[GGA-PBEsol] a (001) superlattice of perovskite SrTiO3 and SrZrO3, 3 and 1 cation planes in turn, stress-free, space group Pc, pseudocubic axes a ≤ b, single domain at 0 K and fixed strain (remark: the same calculation in r2SCAN+rVV10 missed its lab check; the cell is polar, so this may be a frozen ferroelectric's response; omits the quantum motion that keeps real SrTiO3 non-polar): finite-field dielectric constant along the stacking direction between ±1 MV/cm = 96.9, polarization induced by 1 MV/cm normal to the layers, in the stiffer sense = 8.19 μC cm⁻², W_st at 1 MV/cm out of plane, in the stiffer sense = 3.98 J/cm³, field-induced polarization under 1 MV/cm applied normal to the layers, in the softer field sense = 8.80 μC cm⁻², dielectric energy density at 1 MV/cm normal to the layers, softer field direction = 4.36 J/cm³
[DD-PBE0 on HSE06 geometries] monoclinic ZrO2 [P21/c], Pd on Zr's site, charge -1, spin 1/2, about C1 symmetry, nucleus: Zr with 7 O at 2.00 to 2.32 Å, 3.94 Å from the atom with the most spin (remark: hardly checked against measurements for such a metal; the isotropic part is numerically unsure by about 3 MHz; the isotropic part lacks core polarization): ⁹¹Zr Fermi contact term A_iso = -5.29 MHz